{"formula": "ScFeCo2", "sg": "#225", "xc": "r2SCAN", "net magnetization [μ_B/atom]": 1.26}